crystal & case & functional & remark & spin density integrated over the atom's Voronoi cell [electrons] \\
\hline
4H-silicon carbide & F replacing C next to a missing Si atom, 4H polytype, charge +2, spin 3/2, on the hexagonal site of Si and the quasi-cubic site of C, about Cs symmetry, nucleus: Si with 4 C at 1.85 to 1.90 Å, 1.85 Å from the atom with the most spin, mean of 2 alike, the lower in isotropic coupling's size of 2 such & r²SCAN on HSE06 geometries & a state with opposed spins is lower; not HSE06's ground state & 0.006 \\